DFT results

compound; space group; system; theory; remark; result
MgTiZn; P4/nmm; -; r2SCAN+SOC; -; atomic volume 17.5 Å3/atom
tetragonal TaNb2Au3; #123; -; PBEsol+DMFT; -; "maximum long-time d-shell magnetic moment in the paramagnetic phase 0.152 μB; maximum equal-time d-shell moment 1.758 μB; ratio of the quasiparticle effective mass to the band mass 1.091"
orthorhombic Sc2S2Se; #71; -; GGA-PBEsol; -; "shear sound speed (polycrystalline) 3.213 km s⁻¹; Debye characteristic temperature from elastic data 378.9 K"
tetragonal Zr3TiCo4Si4; #107; -; GGA-PBEsol; -; atomic volume 14.3 Å3/atom
rhombohedral Ga4AlP2As3; #160; ε_biax = +3% in the (0001) plane, all other strains zero; HSE; -; lowest Γ-point phonon frequency excluding acoustic modes (imaginary reported as negative) 49.49 cm^-1
trigonal Hf4TiS6Se4; #156; under uniaxial strain of -1% in the [1-100] direction; rVV10; -; atomic volume 23.2 Å3/atom
monoclinic Li2Al; #12; -; PET-OMAD-S (machine-learned potential); -; lowest Γ-point phonon frequency excluding acoustic modes (imaginary reported as negative) 57.48 cm^-1
tetragonal Hf2SnSb3; #115; biaxially strained by +2.25% in the (100) plane; HISS; -; atomic volume 24.0 Å3/atom
hexagonal EuAgBi; #186; -; PBEsol+SOC; -; "mean density of states in a window of roughly ±0.2 eV centred on EF 1.464 states/eV per atom; largest single-site spin moment (m_max) 6.576 μB; largest single-atom μ_orb (magnitude) 0.245 μB"
trigonal GaAl5Sb6; #156; -; HSE; -; calculated min. direct gap 1.371 eV
tetragonal ZrTa2Ti3; #123; -; r²SCAN; -; ΔEf 0.11 eV/atom
φ-AgIn2; -; biaxially strained by -2% in the (001) plane; HSE; -; "mean density of states in a window of roughly ±0.2 eV centred on EF 0.350 states/eV per atom; ⟨σ∥⟩ (tension positive) -1.232 GPa"
orthorhombic SrAl2Te2Se2; #30; -; r2SCAN+D4; -; "average electronic part of the relative permittivity 5.572; n_avg (long-wavelength limit, mean over directions) 2.361"
monoclinic CoWMo6; #12; -; DFT-LDA; "not the ground state; doubtful: it includes the strain energy of another functional's geometry"; ΔEf 0.12 eV/atom
BiTeF; R-3m; -; GGA-PBEsol; -; atomic volume 25.9 Å3/atom
rhombohedral Li4NCl; #166; biaxially strained by +0.5% in the (0001) plane; DFT-LDA; -; conduction-band effective mass 0.41 m_e